Formula, Space group, Case, Theory, Remark, m_e* [m₀]
tetragonal Pb4MgS3Se2, I4mm, +4.5% shear strain between [100] and [001], r²SCAN, "doubtful: the cells may differ in a second way, such as a distortion that only some of them made, so their differences needn't come from the stated change", 0.33